Compound & Functional & Theoretical band-gap energy [eV] \\
\hline
calcium ferrite-type CaAl₂O₄ & rev-vdW-DF2 & 4.83 \\